Task: estimate the r2SCAN result for interstitial hydrogen in amorphous indium gallium oxide (In:Ga = 1:2) (180-atom model no. 7, E$_F$ = E$_{CBM}$, chemical potential from ½H$_2$) (remark: a learned potential made the glass; the activation energy is too high, to judge by measurements).
Answer: ΔE$_f$(min) + ΔE$_m$(long-range) for charge state +1 0.23 eV

Task: estimate the HISS result for H at an interstitial site in amorphous In-Ga-Zn oxide (In:Ga:Zn = 1:1:4 at. ratio) (156-atom model no. 2, E$_F$ = E$_{CBM}$, chemical potential from ½H$_2$) (remark: a learned potential made the glass; the activation energy is too high, to judge by measurements).
Answer: ΔE$_f$(min) + ΔE$_m$(long-range) for charge state +1 0.36 eV